Within PET-OMat-S (machine-learned potential), Nb₃TaB₄ (space group Cm, No. 8) is found to have a lowest optical phonon at the zone centre (negative if imaginary) of 172.4 cm⁻¹.